Simulation summary

PW6B95-D3(BJ)//ωB97X-D3(BJ) gives InCp + PH<sub>3</sub> → In(PH<sub>2</sub>) + CpH (gas phase) (remark: the same calculation in ωB97M-V missed its lab check on activation energies) an activation enthalpy at 298 K (from separated reactants, singlet path) of 128.6 kJ/mol.